Computed values

Sr4S3 (R-3m), (10-11) surface, 10.9 Å film | r²SCAN | mean nearest-neighbour distance: 2.864 angstrom | slab thickness d between the centres of the outermost atoms: 10.22 angstrom | shortest interatomic distance: 2.714 angstrom
Hg1 K1 Te1 Tl1 (F-43m), (1 1 0) surface plane, t_film = 11.3 Å | HSE | mean nearest-neighbour distance: 3.365 angstrom | slab thickness d between the centres of the outermost atoms: 9.881 angstrom | shortest interatomic distance: 3.249 angstrom
Ba5Ag (P4/mmm), (110) surface, 11.7 Å film | r²SCAN | mean nearest-neighbour distance: 3.869 angstrom | slab thickness d between the centres of the outermost atoms: 9.701 angstrom | shortest interatomic distance: 3.344 angstrom
ScTi4Ir5 (P4/mmm), (110) surface, 4.2 Å film | r²SCAN | mean nearest-neighbour distance: 2.587 angstrom | slab thickness d between the centres of the outermost atoms: 2.233 angstrom | shortest interatomic distance: 2.488 angstrom